Calculated properties

r2SCAN with HSE06 band edges run on Mg₂B₂₄C in P4̄n2, No. 118, substitutional Al on the C site, Δμ at the growth limit of lowest defect ΔHf (remark: further charges may be stable) finished: E_f(q = +3, EF = E_VBM) = 4.34 eV, E_f(q = +2, EF = E_VBM) = 4.57 eV, E_f(q = +1, EF = E_VBM) = 4.76 eV, E_f(q = 0, EF = E_VBM) = 5.80 eV, E_f(q = -1, EF = E_VBM) = 7.54 eV